First-principles data

| Compound | Space group | System | Method | Remark | Result |
|---|---|---|---|---|---|
| monoclinic ordered In0.25Ga0.75N | No. 8 | - | r2SCAN | signs depend on the cell's orientation | piezoelectric tensor component e31 0.52 C m⁻²; piezoelectric tensor component e32 -0.37 C m⁻²; piezoelectric tensor component e33 -0.08 C m⁻²; piezoelectric tensor component e35 -0.05 C m⁻² |
| AlB2-type magnesium diboride | No. 191 | CB electrons | HSE06+SOC | - | Seebeck coefficient α for a doping density of 1e+18/cm³ at 600 K 5 uV/K; Seebeck coefficient α for a doping density of 1e+19/cm³ at 600 K 5 uV/K; Seebeck coefficient α for a doping density of 1e+20/cm³ at 600 K 5 uV/K; Seebeck coefficient α for a doping density of 1e+21/cm³ at 600 K 6 uV/K |
| Mn2ZrS4 | P4122 | - | r2SCAN | - | phonon cut-off frequency ν_max 378 cm⁻¹; highest zone-centre LO frequency 377 cm⁻¹; mean phonon frequency 197 cm⁻¹; Debye temperature from the mean phonon frequency 377 K; largest phonon band gap 0 cm⁻¹; vibrational energy at 0 K 36.6 meV per atom |
| monoclinic SrSnS2 | No. 14 | holes | r²SCAN+SOC | - | max. power factor/τ (T = 300 K) 6.5 ×10¹⁰ W/(m K² s); max. power factor/τ (T = 600 K) 18 ×10¹⁰ W/(m K² s); max. power factor/τ (T = 900 K) 31 ×10¹⁰ W/(m K² s) |
| trigonal NiInGaF6 | No. 149 | - | r²SCAN+U | - | vibrational Helmholtz free energy at 50 K 47 meV per atom; vibrational Helmholtz free energy at 100 K 44 meV per atom; vibrational Helmholtz free energy at 200 K 28 meV per atom; vibrational Helmholtz free energy at 298 K 4 meV per atom; vibrational Helmholtz free energy at 600 K -111 meV per atom; vibrational Helmholtz free energy at 1000 K -320 meV per atom |
| monoclinic Ag2HgSnTeS3 | No. 8 | - | HSE06+SOC | - | S_undoped(600 K) -348 uV/K; S_undoped(900 K) -234 uV/K |
| NdSbO4 | P21/c | - | r2SCAN | - | 1D u_rms(Nd) at 0 K 0.032 angstrom; 1D u_rms(Sb) at 0 K 0.028 angstrom; 1D u_rms(O) at 0 K 0.056 angstrom |
| Ge3O4 | P42/mbc | at 300 K | r2SCAN | - | frequency below which phonons contribute 50% of κL in 100 nm grains 66 cm⁻¹; frequency below which phonons contribute 90% of κL in 100 nm grains 276 cm⁻¹ |
| Ag2MnGeTe4 | I-42m | - | r²SCAN+rVV10 | - | average volume per atom 30.8 Å^3/atom |
| SrCuScSe2S | Cmcm | electrons | r²SCAN+SOC | The undoped crystal's own electrons and holes change the coefficient by 10 μV/K or more up to 10¹⁸ per cm³ at 900 K, and the second set's often at heavier doping and lower temperature too. Those values hang on the gap, and on giving electrons and holes the same relaxation time. r2SCAN usually makes a gap too narrow. HSE06 gives these bands a gap of 1.57 eV | Seebeck coefficient α for a doping density of 1e+18/cm³ at 600 K -550 uV/K; Seebeck coefficient α for a doping density of 1e+19/cm³ at 600 K -354 uV/K; Seebeck coefficient α for a doping density of 1e+20/cm³ at 600 K -173 uV/K; Seebeck coefficient α for a doping density of 1e+21/cm³ at 600 K -63 uV/K |
| thortveitite-type scandium pyrogermanate | - | CB electrons | r²SCAN+SOC | - | (PF/τ)_max (300 K, abs(S) ≥ 100 μV/K) 8.4 ×10¹⁰ W/(m K² s) |
| zinc-blende beryllium polonide | - | - | r2SCAN | signs depend on the cell's orientation | linear EO (Pockels) coefficient r41 0.91 pm/V |
| tetragonal MgInAlTe4 | No. 82 | - | r²SCAN and r²SCAN+rVV10 | signs depend on the cell's orientation | electronic contribution to the Pockels coefficient r63 -3.96 pm/V; electronic contribution to the Pockels coefficient r41 -3.91 pm/V; electronic contribution to the Pockels coefficient r13 1.37 pm/V; electronic contribution to the Pockels coefficient r51 1.35 pm/V |
| orthorhombic Ag2SnGeS4 | No. 31 | - | r2SCAN | - | average on-site force constant of Ag 39 N/m; average on-site force constant of Sn 76 N/m; average on-site force constant of Ge 239 N/m; average on-site force constant of S 118 N/m |
| orthorhombic dinickel germanide | - | - | r2SCAN | - | 1D u_rms(Ni) at 0 K 0.044 angstrom; 1D u_rms(Ge) at 0 K 0.040 angstrom |
| monoclinic Ca3ZnCoO6 | No. 15 | - | r²SCAN+U and HSE06 | - | frequency of the strongest IR mode 529 cm⁻¹; intensity of the strongest IR band 1131 km/mol; total infrared absorption intensity 7824 km/mol; ωLO,max 680 cm⁻¹ |